crystal, case, method, remark, result
amorphous In-Zn oxide (In:Zn = 2:1), "O atom (neighbours Zn at 1.96 Å (which has 5 O), In at 2.12 Å (6 O), In at 2.17 Å (6 O), In at 2.42 Å (6 O)), defect-free, quenched sample 8, 1 eV broadening, energy scale calibrated to ZnO's measured peak", r2SCAN with a full core hole, not checked against measurements; a learned potential made the glass, "absolute height of the 1st of 4 peaks in the oxygen K-edge absorption spectrum 0.95 Mb; σ_peak (O K-edge, 2nd of 4 peaks) 0.56 Mb; oxygen K-edge X-ray absorption cross section at peak 3 of 4 0.91 Mb; O K-edge absorption cross section at the 4th of 4 peaks 0.42 Mb"
Ga-Zn-O in the amorphous phase (Ga:Zn at. ratio 5:1), "Ga atom (bonded to 4 O; 3.61 Å from the defect) at an O vacancy holding one H (charge -1; as H on metal; the missing O was bonded to 3 Ga; nearest metals Ga at 1.6 Å, Ga at 2.1 Å, Ga at 2.2 Å, Zn at 3.2 Å and Ga at 3.6 Å)", HSE06 on r2SCAN geometries, such values missed their lab check; a learned potential made the glass; metals trap two of the electrons, ⁷¹Ga NMR quadrupolar coupling parameter C_Q -27.5 MHz